Calculated properties

1. BaCa<sub>3</sub>Se<sub>4</sub> (P4/mmm), (1 1 0) surface, slab thickness = 15.3 Å: hybrid DFT (HSE06) calculated electronic band gap 2.91 eV
2. W<sub>2</sub>Fe<sub>3</sub>P (P6<sub>3</sub>/mmc), (10-10) surface, slab thickness = 12.3 Å: hybrid DFT (HSE06) calculated electronic band gap 0.00 eV
3. Ca<sub>4</sub>Cd<sub>3</sub>AuZn<sub>8</sub> (Cm): AM05 (remark: doubtful: it includes the strain energy of another functional's geometry) mixing enthalpy with respect to Cmcm CaAuZn<sub>2</sub> and Cmcm CaCdZn<sub>2</sub> 5.277 meV atom⁻¹
4. CdHg<sub>4</sub>SeTe<sub>4</sub> (Imm2), (0 1 0) surface, slab thickness = 9.1 Å: hybrid DFT (HSE06) calculated minimum direct band gap 1.327 eV
5. Au3Ag5 (I-4m2): DFT (PBEsol) ΔE<sub>f</sub> -0.05 eV/atom
6. Co2Ni3Si10 (I4/mmm), Al substituting for Si (site 3 of 3), 5% Al: DFT (r2SCAN) lattice parameter a 3.788 Å, unit-cell parameter c 26.69 Å, average distance from the dopant site to its 4 nearest neighbors 2.365 Å, ΔV<sub>atom</sub>/V<sub>atom</sub> 0.662 %
7. orthorhombic SrPtCuAl5 (Imm2, #44), neutral Al on the Pt site (AlPt), 32-atom supercell: DFT (PBEsol) electronic DOS in a window of about ±0.4 eV centered on the Fermi energy 0.280 states/eV per atom
8. In<sub>2</sub>Ga<sub>2</sub>PSb<sub>3</sub> (Amm2): MACE-MPA-0 (machine-learned potential) volume per atom 30.5 Å³/atom